formula, symmetry, system, theory, remark, result
gas-phase dissociative electron attachment e⁻ + SnH2(NHMe2) → SnH(NHMe2) + H⁻, -, -, r²SCAN-D4//ωB97X-D3(BJ), not checked against measurements, thermochemical threshold energy at 0 K 2.03 eV
underdense amorphous InGaZnO₄ of density 4.75 g/cm³, -, "O atom (bonded to 2 In, 1 Ga and 1 Zn; 3.38 Å from the defect) at interstitial H (charge +1; as a hydroxyl; nearest metals In at 2.6 Å, In at 2.6 Å, In at 3.0 Å, Ga at 3.0 Å and Zn at 3.3 Å)", r²SCAN, "not checked against measurements; a learned potential made the glass; without the cell's charged background, about 0.2 eV higher per unit of positive charge; with the core hole its sign may differ", initial-state O 1s binding-energy shift (relative to its element's mean in the defect-free film) 0.16 eV; initial-state O 1s binding-energy shift (relative to the same atom without the defect) 0.41 eV
"NH₂/NH-terminated amorphous Si₃N₄ (4.3 NH₂/nm², 4.3 NH/nm²)", -, "reaction [C2H2N3]* + Ru(EtCp)2 → EtCp* + [C2H2N3]Ru(EtCp) (Ru(EtCp)2 = bis(ethylcyclopentadienyl)ruthenium) at a full inhibitor layer of 1,2,4-triazole (bound by triazole + NH2* → C2H2N3* + NH3; 3.4 per nm²), 1.16 nm² cell", rev-vdW-DF2//r²SCAN+rVV10, "not checked against measurements; from a constrained structure, not a true saddle; its edge-sharing tetrahedra may be unusually reactive; one patch of a glass that a learned potential made; the slab has a lower form", transition-state energy (relative to the separated reactants) 4.07 eV; activation barrier (from the adsorbed state) 4.87 eV
the reaction Zr(N(CH3)2)2* → Zr(CH3NCH2)(N(CH3)2)* + H* on Si-terminated ZrSi2(021) (axes c < a < b), -, -, RPBE//rev-vdW-DF2, "the barrier may be too low, as DFT didn't follow the whole path", activation barrier from the adsorbed reactant 1.04 eV
CH₃CH₂O/W(110), -, -, rev-vdW-DF2, -, shortest bond from adsorbate O to surface W 2.12 Å; C-H bond length within the adsorbate 1.10 Å; C-C bond length within the adsorbate 1.51 Å; C-O bond length within the adsorbate 1.47 Å
diamond cubic silicon, No. 227, "substitutional Pd, charge +1, spin 1/2, about C3v symmetry, nucleus: Si with 4 Si at 2.34 to 2.37 Å, 6.1 Å from the atom with the most spin, mean of 3 alike", DD-PBE0 on HSE06 geometries, -, net spin on the atom (in its Voronoi cell) 0.032 electrons
amorphous In-Ga oxide (In:Ga = 1:1), -, "O atom (bonded to 1 In and 2 Ga; 2.69 Å from the defect) at an O vacancy holding one H (charge +1; as H on metal; the missing O was bonded to 3 In; nearest metals In at 2.0 Å, In at 2.1 Å, In at 2.5 Å, Ga at 3.2 Å and In at 3.5 Å)", r²SCAN, such values missed their lab check; a learned potential made the glass, quadrupole coupling C_Q of ¹⁷O 6.44 MHz; field-gradient asymmetry η 0.34
CH₃NH₂(a) → CH₂NH₂(a) + H(a) on the Ru(101̄5) facet, -, -, rev-vdW-DF2, this method missed its lab check, activation barrier from the adsorbed reactant 0.47 eV; energy of the transition state relative to the gas-phase reactant -1.09 eV
Hf₀.₅Zr₀.₅O₂ in the monoclinic P21/c phase with cation-site fractions of 6.25% Al and 6.25% Gd and a compensating O-site vacancy fraction of 3.12%, -, "stress-free, one quasi-random Hf14Zr14Al2Gd2O62 cell", r²SCAN, not checked against measurements; a more distorted form of the stress-free monoclinic phase is lower; 4f levels left out, calculated band gap (counting any defect levels) 4.27 eV
gas-phase dissociation RhCp(chd)⁻ (rearranged) → RhCp⁻ + chd, -, "chd: 1,3-cyclohexadiene", ωB97M-V//ωB97X-D3(BJ), not checked against measurements; the ion is at best metastable, dissociation energy at 0 K 2.37 eV
monolayer MoSSe (Se-Mo-S from bottom to top) on monolayer WSe₂ with AbA CbC stacking, -, "sites lettered from the bottom, anions in capitals, strained to a common lattice", optB86b-vdW, not checked against measurements, calculated band gap 1.29 eV
amorphous phase of In-Ga-Zn-O with 2:1:1 cation stoichiometry, -, "O atom (bonded to 2 In, 1 Ga and 1 Zn; to 3 In and 1 Ga without the defect; 3.70 Å from the defect) at an O vacancy holding one H (charge -1; as H on metal; the missing O was bonded to 3 In and 1 Zn; nearest metals In at 2.0 Å, In at 2.1 Å, Zn at 2.3 Å, In at 2.5 Å and Zn at 3.3 Å)", r²SCAN, "not checked against measurements; a learned potential made the glass; it may ionize in a larger cell; metals trap two of the electrons, and in HSE06 such forms are almost never as stable as charge +1; includes a lasting rearrangement of the glass; without the cell's charged background, about 0.2 eV higher per unit of positive charge; with the core hole its sign may differ", initial-state O 1s binding-energy shift (relative to its element's mean in the defect-free film) 0.17 eV; initial-state O 1s binding-energy shift (relative to the same atom without the defect) -0.09 eV